Compound  Symmetry  System  Functional  Result
Ni₅V  Cmmm, No. 65  uniaxial strain ε = -1.5% along [001]  r²SCAN  longest distance from Ni to its first shell of neighbours 2.529 Å; mean transverse strain 0.580 %
Sn₄HgPt₂  R3̄m, No. 166  -  PET-OMAD-S (machine-learned potential)  bulk modulus 83 GPa